| compound | space group | system | method | result |
|---|---|---|---|---|
| W2B3 | Imm2 | - | r²SCAN | surface energy of the most stable facet and termination in the B-rich limit 1.83 J/m2; B-rich-limit work function ϕ of the energetically favoured termination of the easiest-to-form face 4.45 eV |
| Hf₃B₄ | Immm | rich: B | GGA-PBEsol | surface energy of the most stable facet and termination in the B-rich limit 2.07 J/m2 |